Compound	Case	Method	Remark	Result
aqueous cleavage of the Sb-O bond of Sb(OH)2-OSb(OH)2 (a cluster model of the native oxide of a III-V compound of Sb) by HCl	3 additional explicit water molecules, 1 M preassociated etchant, associative pathway	PBE0-D3(BJ)/SMD//B3LYP-D4	this method missed its lab check	ΔG‡ at 25 °C (maximum rise in G from the reactants or any prior on- or off-path minimum) 22.1 kJ/mol; lg(k/s⁻¹) per bond from Eyring theory at 25 °C and c(preassociated etchant) = 1 mol/L 8.9
HO2⁻-mediated Si–H bond oxidation of the Si model cluster Si(SiH3)F2–H in water	3 additional explicit water molecules, 1 M etchant, stepwise oxidation	LC-ωPBE-D3(BJ)/SMD//B3LYP-D4	this method missed its lab check	free energy of activation ΔG_act (25 °C, max. rise from reactants or any prior minimum) 89.2 kJ/mol; log10 of the pseudo-first-order Eyring rate constant per bond in s⁻¹ at 25 °C and 1 mol/L etchant -2.8
aqueous cleavage of the Hf-O bond of Hf(OH)3-OTi(OH)3 (a cluster model of doped or mixed HfO2) by OH⁻	extra explicit H2O: 3, etchant: 1 mol/L, reaction type: hydrolysis	PBE0-D3(BJ)/SMD//B3LYP-D4	this method missed its lab check; the metal has fewer neighbors than in many solids, so may react far more easily than its film; the metal may hold too few waters; ωB97M-V's barriers on metals are below measured ones; forms with a further bridge, which can be much lower, were left out	free energy of activation ΔG_act (25 °C, max. rise from reactants or any prior minimum) 64.2 kJ/mol; log10 of the pseudo-first-order Eyring rate constant per bond in s⁻¹ at 25 °C and 1 mol/L etchant 1.5
Si–O bond rupture in the Si(NH2)2(OH)-OSiH3 cluster model of silicon oxynitride on reaction with H2O in aqueous medium	associative reaction in pure water with 3 more waters included explicitly, alternative to the lowest route found	DLPNO-CCSD(T)/CBS//B3LYP-D4 plus ωB97M-V/SMD solvation	this method missed its lab check	free energy of activation ΔG_act (25 °C, max. rise from reactants or any prior minimum) 77.6 kJ/mol